Simulation summary

According to RPBE//rev-vdW-DF2, Ni(CO)4 on Ni/Si-terminated NiSi(111) in the presence of preadsorbed silicon (5.2 × 10¹⁴ atoms/cm²) (periodic surface cell of 1.16 square nanometres) (remark: the same calculation in rev-vdW-DF2 missed its lab check on clean surfaces; the surface itself rearranges; an adsorbed state may be short-lived) has an adsorption energy (negative if bound) of 1.43 eV and a change in adsorption energy from the clean surface (positive if weaker) of 0.93 eV.
At the optB88-vdW//rev-vdW-DF2 level, SiH3N(CH3)2 adsorbed on Mo(321) (remark: the same calculation in rev-vdW-DF2 missed its lab check; some starts fell apart, so it may be short-lived) shows an adsorption energy (negative if bound) of -2.79 eV and a formation energy (against CH4(g), NH3(g), SiH4(g) and H2(g)) of -1.21 eV.
According to optB88-vdW//rev-vdW-DF2, Al(CH3)3 adsorbed on the Al/Co-terminated (110) surface of CoAl precovered with Al at 14.3 nm⁻² (periodic surface cell of 0.91 square nanometres) (remark: the same calculation in rev-vdW-DF2 missed its lab check on clean surfaces; an adsorbed state may be short-lived; it may split as it lands) has an adsorption energy (negative if bound) of -1.33 eV and a change in adsorption energy from the clean surface (positive if weaker) of -0.12 eV.
At the r²SCAN+rVV10 level, SiH3(NMe2) adsorbed on hydroxylated monoclinic HfO2(001), with 7.6 bridging OH per nm² (intact molecule, surface coverage 0.95 nm^-2) (remark: not checked against measurements; partly dissociated, with a bond stretched by over 18%) shows an adsorption energy (negative if bound) of -1.01 eV.
At the rev-vdW-DF2//r²SCAN+rVV10 level, PH3 on a Si(100)-(2×1) slab whose dimer atoms each carry one Cl (intact molecule, surface coverage 0.85 nm^-2) (remark: not checked against measurements) shows an adsorption energy (negative if bound) of -0.14 eV.
According to RPBE-D3//r²SCAN+rVV10, BuNH2 adsorbed on amorphous Si2N2O with 1.7 NH2, 3.4 OH and 3.4 NH per nm² (intact molecule, surface coverage 0.85 nm^-2) (remark: not checked against measurements; one small patch, and a learned potential made the glass; the surface is metastable, as it has a lower form) has an adsorption energy (negative if bound) of -0.90 eV.
At the rev-vdW-DF2 level, PF3 adsorbed on O-precovered Ru(0001) with 9.8 O atoms per nm² (periodic surface cell of 1.02 square nanometres) (remark: this method missed its lab check on clean surfaces) shows an adsorption energy (negative if bound) of -1.43 eV and a change in adsorption energy from the clean surface (positive if weaker) of 0.38 eV.
According to r²SCAN+rVV10, SiH3(NEt2) adsorbed on bare W(110) (intact molecule, surface coverage 0.88 nm^-2) (remark: this method missed its lab check) has an adsorption energy (negative if bound) of -3.82 eV.